Computed values

B3LYP-D4/C-PCM run on first intermediate of Si-N bond cleavage by HF in the silicon nitride cluster model Si(NH₂)(OH)₂-NHSiH₃ in water, 3 further explicit waters, etchant at 1 mol/L, associative path; at this point: adduct finished: Si-N distance (bond to the leaving group) = 1.727 Å, Si-F distance (new bond) = 1.722 Å, angle between the new bond and the bond to the leaving group = 91 degrees
RPBE//rev-vdW-DF2 run on dissociation of adsorbed SiN into adsorbed N and Si on Al/Ni-terminated NiAl(110) (remark: not checked against measurements) finished: reaction energy (each species adsorbed separately) = 0.45 eV
HSE run on wurtzite GaN doped with 25% Lu on the cation sites, stress-free, one quasi-random Ga36Lu12N48 cell (remark: not checked against measurements) finished: electromechanical coupling kt² = 7.5 %
r²SCAN+rVV10 run on Se-substitutional P in freestanding ML 1T-SnSe₂ (remark: one charge is never the lowest in HSE06 (negative U); such values missed their lab check) finished: transition level above valence band (0/-1) = 0.58 eV, transition level below conduction band (0/-1) = 0.52 eV, transition level relative to the vacuum level (0/-1) = -5.75 eV
r²SCAN-D4//ωB97X-D3(BJ) run on the gas-phase ion-pair formation e⁻ + Si(NMe2)2(OH) → Si(NMe2)(OH)⁺ + NMe2⁻ + e⁻ (remark: not checked against measurements) finished: thermochemical threshold energy at 0 K = 9.49 eV
transition-state theory on HSE06-D3(BJ)//r²SCAN+rVV10 run on amorphous HfO2 with 6.7 OH per nm², reaction O-H* + Hf(MeCp)2Me2 → O-Hf(MeCp)2Me* + CH4 (Hf(MeCp)2Me2 = dimethylbis(methylcyclopentadienyl)hafnium), 1.19 nm² cell, gas at 10 Pa (remark: r2SCAN+rVV10 missed its lab check on sticking probabilities; a higher saddle may lie on the way; an approximate top, which may be no true saddle; crowded by its periodic images; one patch of a glass that a learned potential made) finished: log10 of the net rate per site in s⁻¹, ignoring competing reactions (150 °C) = -1.1, log10 of the net rate per site in s⁻¹, ignoring competing reactions (250 °C) = 1.2, log10 of the net rate per site in s⁻¹, ignoring competing reactions (350 °C) = 1.6, log10 of the net rate per site in s⁻¹, ignoring competing reactions (450 °C) = 1.0
r²SCAN+rVV10 run on a-Al₂O₃ (7.2 OH/nm²), isopropoxodimethylaluminium adsorbed on a full inhibitor layer of (dimethylamino)trimethylsilane (bound by SiMe3(NMe2) + H* → SiC3H9* + C2H7N; 2.7 per nm²), less one molecule per cell,, 1.11 nm² cell (remark: one patch of a glass that a learned potential made; the slab has a lower form) finished: shortest distance from the molecule's O to the surface's H = 1.48 Å, shortest distance from the molecule's Al to the surface's O = 1.86 Å, height of the precursor's Al above the undisturbed layer's top heavy atom = -1.7 Å, net Bader charge of the adsorbed molecule = 0.07 e
r²SCAN+rVV10 with PBEsol's Born charges and ε∞ run on KNbO₃ perovskite, (001) film at +2% biaxial strain, space group Amm2, pseudocubic axes a ≤ b, single domain at 0 K and fixed strain (remark: this method missed its lab check; the cell is polar, so this may be a frozen ferroelectric's response) finished: lowest principal static permittivity = 15.5, middle principal static permittivity = 23.4, highest principal static permittivity = 103
r²SCAN run on ferroelectric orthorhombic ZrO₂, point defect Liᵢ (remark: this charge state isn't settled) finished: Bader charge of the Li atom (defect charge -1) = 0.84 e
RPBE//rev-vdW-DF2 run on surface reaction cyclo[C(CCH₂)CHCH(O)CHCH](ads) → cyclo[C(CCH)CHCH(O)CHCH](ads) + H(ads) on Ru(10-11) (remark: not checked against measurements) finished: reaction energy (each species adsorbed separately) = -0.29 eV
transition-state theory on optB88-vdW//r²SCAN+rVV10 run on Cu₂O(100) with 5.6 bridging OH/nm² (model of native copper oxide), bis(ethylcyclopentadienyl)ruthenium adsorbed on a full inhibitor layer of bis(dimethylamino)dimethylsilane (bound by SiMe2(NMe2)2 + H* → SiC4H12N* + C2H7N; 1.4 per nm²), less one molecule per cell,, 1.43 nm² cell, gas at 10 Pa (remark: not checked against measurements; with estimated vibrations) finished: log10 of the equilibrium fractional coverage by the intact molecule, ignoring reactions (250 °C) = -1.4
HSE06 ΔSCF run on Si4O5N2 on Si(001), Si atom (bonded to 2 O at 1.60 Å and 2 N at 1.71 to 1.73 Å; 1.7 Å into the amorphous Si4O5N2 from the interface) in a stack (remark: atoms' shifts narrowly missed their lab check; one small model of the interface; the frozen core made Si's shifts 12% too large in test molecules; includes this model's interface dipole) finished: core-level Si 2p binding-energy shift (relative to the mean line inside the Si) = 2.72 eV
rev-vdW-DF2//r²SCAN+rVV10 run on clean (11-20) surface of AlN, reaction Ga (adatom) + Al (top layer) → Ga (top layer) + Al (adatom) (incorporation of an adatom), 1.07 nm² cell (remark: not checked against measurements; includes a rearrangement of the surface) finished: incorporation energy (negative if favourable) = 1.73 eV
HSE run on Si, point defect Znᵢ, charge +1, spin 1/2, about Td symmetry, nucleus: Si with 4 Si at 2.36 Å, 7.08 Å from the atom with the most spin, mean of 4 alike (remark: probably depends on the cell's size; the isotropic part lacks core polarization) finished: isotropic ²⁹Si hyperfine coupling a = -2.48 MHz, axial ²⁹Si hyperfine coupling b (A∥ = a + 2b) = 0.01 MHz
PW6B95-D3(BJ)//ωB97X-D3(BJ) run on the gas-phase reaction SiCl3(CH2CH2CH3) + Si(OH)(OSiH3)3 → SiCl2(OH)(CH2CH2CH3) + SiCl(OSiH3)3, second reactant: a molecular model of a lone silanol; surface modeled: silica (remark: not checked against measurements) finished: reaction enthalpy at 298 K = -3.0 kJ/mol
LAK run on cubic LiMgPdSn [#216], r2SCAN structure finished: mean Fermi velocity = 10.7 ×10⁵ m/s
B3LYP-D4/C-PCM run on the intermediate in the aqueous cleavage of the Ge-O bond of Ge(OH)2F-OSiH3 (a cluster model of SiGe's oxide) by OH⁻, 3 further explicit waters, etchant at 1 mol/L, associative path; at this point: adduct finished: Ge-O distance (bond to the leaving group) = 1.872 Å
ωB97M-V//ωB97X-D3(BJ) run on product complex of the gas-phase protolysis Pt(acac)2 + HI → Pt(acac)I + Hacac, singlet; Hacac: acetylacetone (enol), acac: acetylacetonate (remark: not checked against measurements) finished: enthalpy at 298 K relative to the separated reactants = -69.7 kJ/mol
RPBE//rev-vdW-DF2 run on the reaction AlF* → Al* + F* on Al-terminated Al3Ti(110) (remark: this method puts whole depositions too far uphill) finished: reaction energy (each species adsorbed separately) = 0.38 eV
transition-state theory on optB88-vdW//r²SCAN+rVV10 run on clean W(110), reaction MoO2Cl2 → MoOCl2* + O* at a full inhibitor layer of acetylacetone (enol) (bound by Hacac → C5H7O2* + ½ H2; 2.7 per nm²), 1.48 nm² cell, gas at 10 Pa (remark: not checked against measurements; from a constrained structure, not a true saddle; the rate leaves out the wait in a deeper state, so may be far too fast; the top may be a constrained point on the way into the layer; with estimated vibrations) finished: Arrhenius activation energy of the reaction from the adsorbed state (400 °C) = 0.54 eV, log10 of the rate constant of the reaction from the adsorbed state in s⁻¹ (400 °C) = 8.1, log10 of the reverse rate constant in s⁻¹ (400 °C) = -4.7, log10 of the reaction probability per collision (400 °C) = -4.3
PBEsol ΔSCF on r²SCAN+rVV10 geometries run on clean Rh(111), C atom (in C2H5; bonded to 3 H and C) of reacted ZnEt2 (split into C2H5Zn (on Rh) and C2H5 (on Rh)), coverage 1.01 per nm² (remark: its lab check passed, but had no case like this; other products may be lower) finished: core-level C 1s binding energy (from the Fermi level, calibrated to one measured line) = 284.07 eV
r²SCAN on HSE06 geometries run on β-Ga₂O₃ [#12], point defect Cu_{Ga}, charge 0, spin 1, on the Ga site with 6 O at a mean 2.00 Å, about Cs symmetry, nucleus: Cu with 6 O at 1.94 to 2.05 Å, part of the defect and with the most spin (remark: not checked against measurements) finished: quadrupole coupling eQVzz/h of ⁶³Cu = 5.59 MHz
HSE06-D3(BJ)//r²SCAN+rVV10 run on hydrogen-covered (110) surface of silicon, neutral Al atom on Si's site, 1.25 nm² cell (remark: r2SCAN+rVV10 missed its lab check; its electronic state is in doubt) finished: segregation energy from the sixth atomic layer to the top atomic layer (negative if favourable) = 0.26 eV, segregation energy from the sixth atomic layer to the second atomic layer (negative if favourable) = 0.04 eV, segregation energy from the sixth atomic layer to the third atomic layer (negative if favourable) = 0.01 eV, segregation energy from the sixth atomic layer to the fourth atomic layer (negative if favourable) = -0.01 eV, segregation energy from the sixth atomic layer to the top atomic layer, with that site's H gone to the gas as ½ H2 (negative if favourable) = -0.34 eV
LAK on r²SCAN geometries run on amorphous multicomponent oxide with In, Ga and Zn cations in a mole ratio of 10:1:1, O atom (bonded to 3 In and 1 Zn; 3.13 Å from the defect) at interstitial H (charge +1; as a hydroxyl; nearest metals In at 2.6 Å, In at 2.6 Å, In at 3.0 Å, In at 3.1 Å and In at 3.2 Å) (remark: such values missed their lab check; a learned potential made the glass; includes a lasting rearrangement of the glass) finished: quadrupole coupling C_Q of ¹⁷O = 2.07 MHz
LDA run on wurtzite Al₀.₆₇Sc₀.₃₃N doped with 8.33% B on the cation sites, (0001) film at +2% biaxial strain, one quasi-random Al28Sc16B4N48 cell (remark: the same calculation in HSE06 missed its lab check) finished: computed band gap (counting any defect levels) = 2.06 eV
LAK run on half-Heusler MgNiBi [#216], r2SCAN structure finished: mean Fermi velocity = 7.32 ×10⁵ m/s
HSE06 on r²SCAN geometries run on amorphous multicomponent oxide with In, Ga and Zn cations in a mole ratio of 3:1:1, In atom (with a share of the trapped electrons; neighbours O at 2.10, 2.16, 2.16, 2.18 and 2.52 Å; nearest metal Ga at 3.19 Å; 2.14 Å from the defect) at an O vacancy (charge 0; the missing O was bonded to 3 In and 1 Ga; nearest metals In at 2.1 Å, In at 2.1 Å, Ga at 2.2 Å, In at 2.4 Å and In at 2.6 Å) (remark: such values missed their lab check, which had only other elements; a learned potential made the glass; it may ionize in a larger cell) finished: quadrupole coupling C_Q of ¹¹⁵In = -181 MHz, field-gradient asymmetry η = 0.71
LAK with a full core hole on r²SCAN geometries run on amorphous multicomponent oxide with In, Ga and Zn cations in a mole ratio of 2:1:2, O atom (neighbours Ga at 1.85 Å (which has 5 O), In at 2.08 Å (5 O), In at 2.24 Å (6 O), Zn at 2.31 Å (5 O)), defect-free, quenched sample 2, 1 eV broadening, energy scale calibrated to ZnO's measured peak (remark: not checked against measurements; a learned potential made the glass) finished: peak cross-section of the O K-edge absorption (1st of 4 peaks) = 0.80 Mb, peak cross-section of the O K-edge absorption (2nd of 4 peaks) = 0.87 Mb, peak cross-section of the O K-edge absorption (3rd of 4 peaks) = 0.88 Mb, peak cross-section of the O K-edge absorption (4th of 4 peaks) = 0.36 Mb
DD-r²SCAN run on bixbyite Y₂O₃, V_{O}-V_{O} pair, in its lowest form at each charge (remark: the supercell may bias an open shell's anisotropy; not checked against measurements) finished: lowest principal value of the elastic dipole (positive if it expands the crystal) (charge +1, Fermi level at the valence band top) = -0.8 eV, middle principal value of the elastic dipole (positive if it expands the crystal) (charge +1, Fermi level at the valence band top) = 2.9 eV, highest principal value of the elastic dipole (positive if it expands the crystal) (charge +1, Fermi level at the valence band top) = 3.1 eV
LAK run on cubic ZrP [#225], r2SCAN structure finished: product ρλ of resistivity and mean free path (constant mean free path) = 9.50 ×10⁻¹⁶ Ω m²
r²SCAN+rVV10 run on H-covered GaN(0001) with a 2×2 N-adatom reconstruction, reaction GaCl(g) → GaCl* (adsorption of a growth species), 1.05 nm² cell (remark: not checked against measurements; a bond of the slab itself opens) finished: adsorption energy (negative if bound) = -1.76 eV
ωB97M-V//ωB97X-D3(BJ) run on reaction ScF₂(g) + e⁻ → ScF⁻(g) + F(g) (remark: not checked against measurements) finished: thermochemical threshold energy at 0 K = 5.56 eV